Computed values

We ran GFN1-xTB (tight binding) on InGa3As4 (Pmm2) (+1% biaxial strain in the (010) plane, other dimensions held) and found that its strain-induced change in total energy is 2.043 meV/atom and its mean in-plane normal stress in the tension-positive convention is 1.324 GPa.
We ran SevenNet-0 (machine-learned potential) on LaCu2InO4 (P-3m1) (+3% biaxial strain in the (0001) plane, other dimensions held) and found that its strain-induced change in total energy is 16.70 meV/atom and its mean in-plane normal stress in the tension-positive convention is 5.066 GPa.
We ran PET-OMAD-S (machine-learned potential) on MgZn2SeTe2 (P3m1, #156) (ε = +3.6% along [0001], all other strain components zero) and found that its strain-induced change in total energy is 9.434 meV/atom and its uniaxial tensile stress (negative in compression) is 2.979 GPa.
We ran r²SCAN on Mg3Hf2TiIr3Al3 (Imm2, #44) (under biaxial strain of +0.75% in the (001) plane) and found that its strain-induced change in total energy is 0.959 meV/atom and its mean in-plane normal stress in the tension-positive convention is 1.290 GPa.